Simulation summary

Within B3LYP-D4/C-PCM, the intermediate in the aqueous cleavage of the Si-F bond of Si(OH)3-F by OH⁻ (2 further explicit waters, etchant at 1 mol/L, associative path; at this point: adduct) is found to have a Si-F bond distance (bond to the leaving group) of 1.771 Å.

the saddle point for the gas-phase InF3 + SiH2Cl2 → InHF2 + SiHCl2F ligand-exchange reaction (on the singlet potential energy surface) was studied in ωB97X-D3(BJ), where its Si-F distance (forming bond) equals 2.02 Å and its Mayer bond order of the developing silicon–fluorine bond equals 0.43.